DFT results

formula; space group; method; remark; harmonic average of the effective mass of holes over crystal directions [m₀]
orthorhombic Sn2CO6; C222, #21; PBE; doubtful; 5.186